[r²SCAN+U] Co₃(P₂O₇)₂ (P2₁/c): volume = 12 Å³ per atom
[r²SCAN+U] KNiIO6 (P312), (11-22) surface, no spin: ionization potential = 5.5 eV
[r²SCAN+rVV10] Cu2BeSiTe4 (I-42m), (001) surface: surface energy = 0.6 J/m²
[r²SCAN] (114)-oriented Nb₃B₄ surface (Immm): surface energy = 3.0 J/m²
[Boltzmann equation in r²SCAN, with Sn's mass set to 28.1] InSnO₃ (P-31m), temperature: 300, mass of: Sn, mass: 28.1: share of the lattice thermal conductivity that is tunnelling between modes at 300 K by the Boltzmann equation in r2SCAN, with one element's mass changed = 1.32 %, share of the heat-carrying phonons' scattering that is by four-phonon collisions at 300 K by the Boltzmann equation in r2SCAN, with one element's mass changed = 5.2 %, free path beyond which half of the heat is carried at 300 K by the Boltzmann equation in r2SCAN, with one element's mass changed = 229.6 nm, lattice thermal conductivity along a at 300 K by the Boltzmann equation in r2SCAN, with one element's mass changed = 24.22 W/(m K), lattice thermal conductivity along b at 300 K by the Boltzmann equation in r2SCAN, with one element's mass changed = 24.22 W/(m K), lattice thermal conductivity along c at 300 K by the Boltzmann equation in r2SCAN, with one element's mass changed = 9.91 W/(m K)
[r²SCAN+D4] (10-17)-oriented La₂Ga₂Se surface (R-3m): surface energy = 1.1 J/m²
[r²SCAN, from the optical spectrum] HfMn₃ (P3m1): plasma energy of the free electrons = 0.89 eV
[r²SCAN] Mg2GaSbN4 (Pmn21): static permittivity = 9
[r²SCAN] (21-30)-oriented ordered Na₀.₅Li₁.₅SrCd₆ surface (P-6m2): surface energy = 0.7 J/m²
[r²SCAN] InPO4 (Pnma), (110) surface: surface energy = 0.8 J/m²
[r²SCAN] LaMg₄Zn₂ (Pnnm): mean ε2 of the transitions between bands from 800 to 2500 nm = 53.6, mean absorption of a small sphere in water from 700 to 1350 nm = 3.4 μm² per μm³, mean absorption of a small sphere in water from 400 to 700 nm = 16.7 μm² per μm³
[r²SCAN] NaAu₃O₄ (P2₁/c): net moment = 0.0 μB per atom